DFT results

According to RPBE//r2SCAN+rVV10, the etch step *Ga + *OH + HF(g) + HF(g) → *Ga-F + HF(g) + H2O(g) (HF turning OH into H2O, with a second HF as the proton's relay) on (10-10)-oriented GaN with one Ga–OH bond per surface Ga and one N–H bond per surface N (in-plane cell area of 0.99 nm²) (remark: not checked against measurements; a higher saddle may lie on the way; the saddle covers only a later part of the step) has an activation energy relative to the start of the reaction path of 0.30 eV, a transition state energy ETS referenced to the free reactants of -0.42 eV and an overall activation barrier including desorption (largest uphill energy difference from any state to a later one) of 0.40 eV.
According to r2SCAN, the recoil ejection of F from the surface of (101) surface of α-cristobalite (SiO2) with 4.9 F nm⁻² (topmost F, bonded to 1 surface Si atom, initial velocity along the outward normal, 1.63 nm² supercell, T = 0 K) (remark: on a coarse k-mesh that may miss the band edges) has a calculated band-gap energy of the slab before the impulse is applied of 7.09 eV.
At the ωB97X-D3(BJ) level, gaseous Ti(O)H (name: hydridooxotitanium) shows a titanium–oxygen distance of 1.607 Å, a titanium–hydrogen distance of 1.805 Å and a H-Ti-O bond angle of 124 deg.
According to r2SCAN, Si3N4 (silicon nitride) in P63/m, hexagonal (isostructural with β-Si3N4, uniaxial deformation normal to the (0001) plane, Poisson contraction not allowed) has a true stress σ at a tensile strain of 18% of 58.4 GPa, a true stress σ at a tensile strain of 21% of 61.1 GPa, a true stress σ at a tensile strain of 24% of 62.6 GPa, a true stress σ at a tensile strain of 27% of 63.2 GPa, a true stress σ at a tensile strain of 30% of 62.9 GPa and a true stress σ at a tensile strain of 33% of 62.0 GPa.
At the transition-state theory on optB88-vdW//r2SCAN+rVV10 (no better than guessing on published processes) level, the initial uptake of (1-ethyl-1,4-cyclohexadiene)(ethylbenzene)ruthenium after the inhibitor bis(dimethylamino)dimethylsilane (100 Pa; a layer with a one-molecule gap in each cell wherever it stays, which leaves SiOCH with none) on clean Ru(0001) vs. SiOCH modelled as methylated a-SiO2 with 2.8 Si-CH3/nm² and 1.4 OH/nm² (10 Pa precursor partial pressure) (remark: r2SCAN+rVV10 missed its lab check on sticking probabilities; first steps on ideal surfaces, not a film's selectivity; one patch of a glass that a learned potential made; the limits are for a further step that takes 1 s or no time; the slab may have a lower form; this approach missed its lab check on selectivity; uptake on Ru(0001) is rough; uptake on SiOCH may be too low) shows a lower limit of the common logarithm of the Ru(0001)-to-SiOCH uptake-rate ratio at 150 °C of 8.7, a lower limit of the common logarithm of the Ru(0001)-to-SiOCH uptake-rate ratio at 250 °C of 5.9, a lower limit of the common logarithm of the Ru(0001)-to-SiOCH uptake-rate ratio at 350 °C of 3.0, an orders of magnitude by which uptake on Ru(0001) is faster than on SiOCH at 150 °C, upper limit of 10.6, an orders of magnitude by which uptake on Ru(0001) is faster than on SiOCH at 250 °C, upper limit of 12.4 and an orders of magnitude by which uptake on Ru(0001) is faster than on SiOCH at 350 °C, upper limit of 12.6.
At the LAK on r2SCAN geometries level, an O atom (bonded to 3 Ga; 2.67 Å from the defect) at an O vacancy holding one H (charge -1; as H on metal; the missing O was bonded to 3 Ga; nearest metals Ga at 1.5 Å, Ga at 1.7 Å, Ga at 2.2 Å, Ga at 2.9 Å and Ga at 3.4 Å) in amorphous-phase Ga2O3 (remark: such values missed their lab check; a learned potential made the glass; metals trap two of the electrons, and in HSE06 such forms are almost never as stable as charge +1; includes a lasting rearrangement of the glass) shows a C_Q(¹⁷O) of 6.80 MHz.
At the HSE06 on r2SCAN geometries level, an O atom (bonded to 1 Ga and 2 Zn at 1.83 to 2.02 Å) in a-InGaZnO4 (low density, 4.75 g/cc) (no defects, quench #5) (remark: such values missed their lab check; a learned potential made the glass) shows a C_Q(¹⁷O) of 5.33 MHz.
At the a mean-field microkinetic model on optB88-vdW//rev-vdW-DF2 (worse than guessing on published processes) level, thermal ALD of Al3Ta on Al-terminated Al3Ta(110) from TaI5, then AlH3(N(CH3)3) (doses: 10 Pa for 2 s then 100 Pa for 10 s, with 5 s purges) (remark: this model missed its lab check; growth from the precursor alone may be false; some by-products' volatility is assumed; saturation is unsure, as dense layers rebuild the surface; the cycles deposit an excess of the co-reactant's metal, off the film's composition; the co-reactant alone keeps depositing its own metal; the outcome rests on a by-product's vapour pressure, which is very unsure) shows a net growth per cycle (GPC) of Al at 200 °C of 280 atoms/nm² and a net growth per cycle (GPC) of Ta at 200 °C of 3.0 atoms/nm².
At the r2SCAN + Landauer transport level, the asymmetric 10.9° tilt grain boundary about [0001], (1 -2 1 0)/(1 -3 2 0) in hcp Ru (remark: this method missed its lab check; a lower structure may exist; a form of nearly equal energy has another resistance) shows an AR of 0.352 fΩ m², an average electron reflection coefficient, incident from the (1 -2 1 0) grain of 33.2 %, an average electron reflection coefficient, incident from the (1 -3 2 0) grain of 34.8 % and an area-normalised Landauer conductance, G/A of 0.9648 ×10¹⁵ S/m².
According to r2SCAN+rVV10//rev-vdW-DF2, TiI4* → TiI3* + I* on the Si/Ti-terminated C54-TiSi2(131) surface (lattice parameters a < b < c) (remark: the same calculation in rev-vdW-DF2 missed its lab check; the saddle has no imaginary mode on a rigid slab; it probably has a faster way to split) has an activation energy (Ea) relative to the adsorbed reactant state of 0.05 eV and a TS energy vs. gas-phase reactant of -4.19 eV.
At the ωB97M-V/C-PCM//B3LYP-D4 level, the aqueous cleavage of the Si-N bond of Si(NH2)2F-NHSiH3 (a cluster model of silicon nitride) by HF2⁻ (6 further explicit waters, etchant at 1 mol/L, associative path) (remark: this method missed its lab check; the change with temperature is unreliable; probably overstates the barrier, as another protonated group would leave first; ωB97M-V's Si-N barriers are far below those from measured etch rates) shows a log10 of the Eyring rate constant per bond (s⁻¹) at 80 °C and 1 M etchant of 3.2.
According to r2SCAN, W2C (ditungsten carbide) in P-31m, trigonal has a cell length a of 5.234 Å and a c-axis lattice parameter of 4.748 Å. As measured, it has a = 5.19, c = 4.724 Å (ε-Fe2N type, powder, neutron diffraction).
According to r2SCAN-D4/SMD//B3LYP-D4 with no outer waters, the aqueous equilibrium [TaO(OH)3(H2O)2] + H3PO4 ⇌ [Ta(HPO4)(OH)3(H2O)2] + H2O (ligand, in any protonation state: phosphate) (remark: not checked against measurements, and ωB97M-V/SMD's mean absolute error on binding constants is 8.1 log units) has a log K at 25 °C of 8.7.
At the B2GP-PLYP-D3(BJ)//ωB97X-D3(BJ) level, the gas-phase dissociative ionization e⁻ + HfCl4(NH3) → HfCl4⁺ + NH3 + 2 e⁻ (remark: not checked against measurements) shows a thermodynamic energy threshold E_thr at 0 K of 12.41 eV.
According to ωB97M-V//PBE0-D3(BJ), the gas-phase reaction SbH2(OtBu) → SbH2(OH) + Me2C=CH2 (remark: not checked against measurements) has a one-step activation enthalpy at 298 K of 235.2 kJ mol⁻¹, a Gibbs activation energy of the one-step reaction at 298 K and 1 bar of 232 kJ mol⁻¹, a Gibbs activation energy of the one-step reaction at 500 K and 1 bar of 230 kJ mol⁻¹ and a Gibbs activation energy of the one-step reaction at 700 K and 1 bar of 229 kJ mol⁻¹.
According to r2SCAN-D4//PBE0-D3(BJ), the gas-phase reaction Al(EtCp)Cl2 → AlCl2 + EtCp (remark: not checked against measurements) has a heat of reaction, ΔH, at 298 K of 314.9 kJ mol⁻¹.